PBEsol predicts that NiAs-type aluminum arsenide has a density of states within about 0.2 eV of the Fermi level of 0.206 states/eV per atom, a mean Fermi velocity of 6.506 10⁵ m/s, a shear modulus (Hill average) of 37.81 GPa, a Young's modulus (Hill average) of 99.59 GPa, an energy relative to the Pa-3 structure of 47.24 meV/atom and a Poisson's ratio (Hill average) of 0.317. When AlAs (F-43m) is measured, the shear modulus is 42.4 GPa, the Young's modulus is 116 GPa and the Poisson's ratio is 0.27.
SCAN predicts that bcc tantalum has a density of states within about 0.2 eV of the Fermi level of 1.280 states/eV per atom and a mean Fermi velocity of 6.349 10⁵ m/s.
r2SCAN+rVV10 gives Sc2PBr (P4/mmm) a density of states within about 0.2 eV of the Fermi level of 1.122 states/eV per atom and a mean Fermi velocity of 2.794 10⁵ m/s.
rev-vdW-DF2 gives 3R-tantalum disulfide (at 0.5 GPa) a density of states within about 0.2 eV of the Fermi level of 0.776 states/eV per atom and a mean Fermi velocity of 2.633 10⁵ m/s.
PBE gives Ti2Ga6C (Fm-3m) a density of states within about 0.2 eV of the Fermi level of 0.820 states/eV per atom.
PBE gives Au3In2 (P-3m1) (-1.2% biaxial strain in the (0001) plane) a density of states within about 0.2 eV of the Fermi level of 0.299 states/eV per atom, an energy relative to the unstrained cell of 2.958 meV/atom and a mean in-plane stress, positive in tension of -1.671 GPa.
PBE gives MgPtAs2 (R3m) a density of states within about 0.2 eV of the Fermi level of 0.589 states/eV per atom and a mean Fermi velocity of 4.540 10⁵ m/s.
LDA gives TaVSe5 (I4mm) a density of states within about 0.2 eV of the Fermi level of 0.666 states/eV per atom.
LDA+SOC predicts that Nb2V2CN3 (Imm2) (under uniaxial strain of -3% in the [001] direction) has a density of states within about 0.2 eV of the Fermi level of 0.484 states/eV per atom.
LDA (VWN) predicts that MnP-type CrP (Pnma) (+0.75% biaxial strain in the (001) plane) has a density of states within about 0.2 eV of the Fermi level of 0.826 states/eV per atom.
PBE gives PbGe (R3m) a density of states within about 0.2 eV of the Fermi level of 0.251 states/eV per atom.
PBEsol gives Ag3In2Sn (P4/mmm) (+2.25% uniaxial strain along [100], other dimensions held) (remark: doubtful) a density of states within about 0.2 eV of the Fermi level of 0.381 states/eV per atom and an energy relative to the unstrained cell of 2.946 meV/atom.
PBE predicts that CuAl (Pm-3m) has a density of states within about 0.2 eV of the Fermi level of 0.347 states/eV per atom and a mean Fermi velocity of 9.033 10⁵ m/s.
r2SCAN predicts that ZrNbTi2Si4 (Pmm2) has a density of states within about 0.2 eV of the Fermi level of 0.519 states/eV per atom.
WC gives CoNiGeSi (Pmm2) a density of states within about 0.2 eV of the Fermi level of 0.524 states/eV per atom and a mean Fermi velocity of 3.266 10⁵ m/s.
PBE predicts that Co2Pt2PbGe (P-6m2) has a density of states within about 0.2 eV of the Fermi level of 0.762 states/eV per atom, a spin polarisation near the Fermi level of -44.85 % and a largest spin moment on one atom of 1.485 μB.